Cl_i in amorphous InGaZnO4 generated with a cooling rate of 270 K/ps, at a site where it rests at charge -1 as a chloride ion, with Cl bonded to In at 2.58 Å, In at 2.71 Å, Fermi level at the conduction band minimum, against ½Cl2 by r2SCAN (remark: a learned potential made the glass; not checked against measurements; one site in one model) → charged-state formation energy (q = -1) -1.67 eV
the Rh adatom on fcc Rh(210), ideal cut by PBEsol (remark: not checked against measurements; this ideal face wouldn't be stable in equilibrium) → formation energy relative to the bulk -0.06 eV
SiCl2I adsorbed on the Si-terminated C54 TiSi2(111) surface by RPBE//rev-vdW-DF2 (remark: the same calculation in rev-vdW-DF2 missed its lab check) → formation energy ΔEf with respect to gaseous HCl, SiH4, HI and H2 -2.13 eV
F interstitial in amorphous In-Zn-O (In:Zn = 1:1), at a site where it rests at charge -1 as a fluoride ion, with F bonded to In at 2.14 Å, In at 2.29 Å, Fermi level at the conduction band minimum, against ½F2 by HSE06 (remark: a learned potential made the glass; not checked against measurements; one site in one model) → charged-state formation energy (q = -1) -3.04 eV
SiBr2Cl/TiSi(210) (Si termination, lattice parameters b < c < a) by optB88-vdW//rev-vdW-DF2 (remark: the same calculation in rev-vdW-DF2 missed its lab check; some starts fell apart, so it may be short-lived) → formation energy ΔEf with respect to gaseous HCl, SiH4, HBr and H2 -4.29 eV
Al(CH3)Cl adsorbed on the Al/Rh termination of RhAl(110) by r2SCAN+rVV10//rev-vdW-DF2 (remark: the same calculation in rev-vdW-DF2 missed its lab check) → formation energy referenced to solid Al and gas-phase CH4, HCl and H2 -2.26 eV
Mo(NH2)(PF3)3 on Mo/N-terminated β-Mo2N(001) by r2SCAN+rVV10//rev-vdW-DF2 (remark: the same calculation in rev-vdW-DF2 missed its lab check) → formation energy (reference states: Mo(s), HF(g), PH3(g), NH3(g), H2(g)) -9.91 eV
Mo(C2H5)F2_ads on molybdenum (110) by RPBE//rev-vdW-DF2 (remark: the same calculation in rev-vdW-DF2 missed its lab check) → formation energy referenced to solid Mo and gas-phase CH4, HF and H2 0.32 eV
N_O defect in a-In-Ga-Zn-O with a cation ratio of In:Ga:Zn = 1:4:1, at an O site originally bonded to Ga at 1.80 Å, Ga at 1.81 Å, Ga at 2.03 Å, Fermi level at the conduction band minimum, against ½N2 and ½O2 by HISS (remark: a learned potential made the glass; not checked against measurements, and a related check on crystals missed; a single hole may be bound too weakly; one site in one model) → charged-state formation energy (q = 0) 4.77 eV
Ta(N(CH3)2)2N adsorbed on N-terminated ε-TaN(10-11) by RPBE//rev-vdW-DF2 (remark: the same calculation in rev-vdW-DF2 missed its lab check) → formation energy referenced to solid Ta and gas-phase CH4, NH3 and H2 1.73 eV
CCHC(CHC)CHC_ads on cobalt (0001) by optB88-vdW//rev-vdW-DF2 (remark: the same calculation in rev-vdW-DF2 missed its lab check) → E_form using CH4 gas and H2 gas as references 8.50 eV
self-trapped holes (a peroxide at charge +2) in amorphous In-Ga-Zn oxide (In:Ga:Zn = 2:1:2), on atoms within a few Å of an O site at the top of the valence band, originally bonded to Zn at 1.91 Å, Zn at 1.95 Å, In at 2.04 Å, Zn at 2.22 Å, Fermi level at the conduction band minimum, against the perfect film by r2SCAN (remark: a learned potential made the glass; not checked against measurements, and a related check on crystals missed; a single hole may be bound too weakly; one site in one model; the holes would rather be in the valence band) → charged-state formation energy (q = +1) 1.39 eV